Computed values

When an added fluorine atom in amorphous Ta4N (1 cell, minimum-energy site, neighbor distances d(Ta) = 2.21, 2.23, 2.49, 2.55 Å, excl. ZPE) is calculated with PBEsol on rescaled r2SCAN geometries (remark: not checked against measurements; a most stable site has a host atom moved to another place, and a lower one may have been missed; a learned potential made the glass), the lowest site solution energy per atom referenced to gaseous F2 is -3.00 eV. We ran RPBE on rescaled r2SCAN geometries on an added carbon atom in amorphous MoN (single model cell, deepest site, distances to Mo of 2.07, 2.10, 2.13, 2.17, 2.22, 2.29 Å, excluding zero-point vibrations) (remark: not checked against measurements; a learned potential made the glass) and found that its E_sol per atom at the most stable site, diamond reference is -0.05 eV. We ran r²SCAN on an extra B atom in amorphous TaN (mean over cells, without zero-point energy) (remark: not checked against measurements; the glass itself settled at a site, which makes this unsure; a most stable site has a host atom moved to another place, and a lower one may have been missed; a learned potential made the glass) and found that its ΔE_sol per atom at the most stable site, referenced to α-B (rhombohedral) is -0.69 eV. When an added bromine atom in amorphous WSi2 (one cell, lowest-energy site, neighbours W 2.50 Å, W 2.57 Å, Si 2.77 Å, zero-point energy not included) is calculated with RPBE on rescaled r2SCAN geometries (remark: not checked against measurements; the glass itself settled at a site, which makes this unsure; a site's energy may be too low, if the glass itself settled; a most stable site has a host atom moved to another place, and a lower one may have been missed; a learned potential made the glass), the lowest site solution energy per atom referenced to gaseous Br2 is 2.14 eV. When an added boron atom in amorphous Ti37Al27C36 (in one cell, at the most stable site, with nearby atoms C 1.55, C 1.63, Ti 2.19, Al 2.32, Al 2.33, Ti 2.33, Ti 2.48 Å away, without zero-point energy) is calculated with RPBE on rescaled r2SCAN geometries (remark: not checked against measurements; a learned potential made the glass), the ΔE_sol per atom at the most stable site, referenced to α-B (rhombohedral) is -0.86 eV. We ran r²SCAN on an extra Ar atom in amorphous MoN (in one cell, at the most stable site, with nearby atoms N 2.45, N 2.64, Mo 2.68, N 2.71, Mo 2.72, N 2.79, Mo 3.03, Mo 3.08, Mo 3.14, Mo 3.35, Mo 3.37, Mo 3.42 Å away, without zero-point energy) (remark: not checked against measurements; a site's energy may be too low, if the glass itself settled; a most stable site has a host atom moved to another place, and a lower one may have been missed; a learned potential made the glass) and found that its ΔE_sol,min per atom (Ar gas reference) is 4.22 eV. We ran r²SCAN on an extra O atom in amorphous TiB2 (in one cell, at the most stable site, with nearby atoms B 1.47, Ti 1.96, Ti 1.97, Ti 2.04 Å away, without zero-point energy) (remark: not checked against measurements; a learned potential made the glass) and found that its dissolution energy per atom from gaseous triplet O2 at the most stable site is -3.62 eV. We ran r²SCAN on an extra F atom in amorphous W64B20N16 (in one cell, at the most stable site, with nearby atoms W 2.08, W 2.18, W 2.30 Å away, without zero-point energy) (remark: not checked against measurements; a most stable site has a host atom moved to another place, and a lower one may have been missed; a learned potential made the glass) and found that its lowest site solution energy per atom referenced to gaseous F2 is -2.14 eV. When an extra F atom in amorphous TiN (in one cell, at the most stable site, with nearby atoms Ti 2.06, Ti 2.13, Ti 2.13 Å away, without zero-point energy) is calculated with RPBE on rescaled r2SCAN geometries (remark: not checked against measurements; the glass itself settled at a site, which makes this unsure; a most stable site has a host atom moved to another place, and a lower one may have been missed; a learned potential made the glass), the lowest site solution energy per atom referenced to gaseous F2 is -4.42 eV. When an extra O atom in amorphous Mo36Si18N46 (in one cell, at the most stable site, with nearby atoms Si 1.62, Si 1.64, N 2.56 Å away, without zero-point energy) is calculated with PBEsol on rescaled r2SCAN geometries (remark: not checked against measurements; a most stable site has a host atom moved to another place, and a lower one may have been missed; a learned potential made the glass), the dissolution energy per atom from gaseous triplet O2 at the most stable site is -3.50 eV. When an added carbon atom in amorphous Ta75Si25 (single model cell, deepest site, distances to Ta of 2.15, 2.16, 2.16, 2.18, 2.23, 2.30 Å, excluding zero-point vibrations) is calculated with r²SCAN (remark: not checked against measurements; a learned potential made the glass), the E_sol per atom at the most stable site, diamond reference is -1.85 eV.